compound & space group & system & functional & result & experiment \\
\hline
Rb$_{4}$La$_{2}$BiSbF$_{16}$ (10$\bar{1}$) surface & P1 & - & r²SCAN & surface energy 0.42 J/m² & - \\
Li$_{2}$Cu$_{5}$S$_{5}$ & R$\bar{3}$m & - & r²SCAN & least plasma energy over polarisations 0.78 eV; ratio of the second-greatest to the greatest of the three principal plasma energies 1; share of sunlight that a flat surface absorbs 62 %; transmittance of daylight through a film 10 nm thick 76 %; plasmonic quality −ε1/ε2 at 633 nm 0.00; reflectance at 633 nm 12 % & - \\
w-BAs & - & - & HSEsol & static permittivity 8.9 & - \\
CsSnTeF & P4mm & - & HSE & theoretical least direct gap 0.69 eV & - \\
MnSeO$_{3}$ & Pnma & - & r²SCAN+U & density 4.87 g/cm³; energy above competing phases 10 meV/atom & - \\
TiGeTe$_{3}$ & R3m & - & r²SCAN+D4 & energy of formation -0.51 eV per atom & - \\
Mg$_{3}$Sb$_{2}$ & I4$_{1}$/acd & - & r²SCAN & energy of formation -0.52 eV per atom & Mg3Sb2 (hexagonal, P-3m1): formation enthalpy -0.6219 eV/atom (298 K) \\
CaMnB4 & P4/mmm & - & r²SCAN & energy of formation -0.33 eV per atom & - \\
CsRb2InAs2 & Ibam & - & r²SCAN+rVV10 & density 4.16 g/cm³; energy above competing phases 27 meV/atom; cohesive energy 2.44 eV/atom & - \\
Pm$_{7}$Mn$_{9}$O$_{28}$ & Cm & - & r²SCAN+U & energy of formation -2.69 eV per atom & - \\
CuTaO$_{3}$ & C2/m & temperature: 300, mass of: Cu, mass: 300.0 & Boltzmann equation in r²SCAN+U, with Cu's mass set to 300 & share of the lattice thermal conductivity that is tunnelling between modes at 300 K by the Boltzmann equation in r2SCAN+U, with one element's mass changed 10.41 %; share of the heat-carrying phonons' scattering that is by four-phonon collisions at 300 K by the Boltzmann equation in r2SCAN+U, with one element's mass changed 19.6 %; free path beyond which half of the heat is carried at 300 K by the Boltzmann equation in r2SCAN+U, with one element's mass changed 30.0 nm; lattice thermal conductivity along a at 300 K by the Boltzmann equation in r2SCAN+U, with one element's mass changed 2.74 W/(m K); lattice thermal conductivity along b at 300 K by the Boltzmann equation in r2SCAN+U, with one element's mass changed 1.85 W/(m K); lattice thermal conductivity along c at 300 K by the Boltzmann equation in r2SCAN+U, with one element's mass changed 3.10 W/(m K) & - \\
ScInSe$_{3}$ & R3m & - & HSE & theoretical band gap 1.68 eV & - \\
Li$_{2}$YScC$_{2}$ & R3m & temperature: 300 & Boltzmann equation in the hybrid HSE06 & mean lattice thermal conductivity in HSE06 at 300 K 18.0 W/(m K); lattice thermal conductivity in its worst direction at 300 K by the Boltzmann equation in HSE06 16.59 W/(m K); ratio of the best direction's lattice thermal conductivity to the worst's at 300 K by the Boltzmann equation in HSE06 1.13; mean width of the phonons, as a share of their frequency, at 300 K by the Boltzmann equation in HSE06 1.16 %; share of the lattice thermal conductivity that is tunnelling between modes at 300 K by the Boltzmann equation in HSE06 1.44 % & - \\
YMg5Al9C10 & P1 & - & r²SCANh & theoretical least direct gap 2.43 eV; theoretical band gap with spin-orbit coupling 2.39 eV; density 3.21 g/cm³; energy above competing phases 40 meV/atom & - \\
HgAs2 & P-3m1 & - & HSE06+D3 & theoretical band gap 0.00 eV & - \\
Mo6IrGe & Pm-3 & (210) surface & r²SCAN & work function 4.51 eV & - \\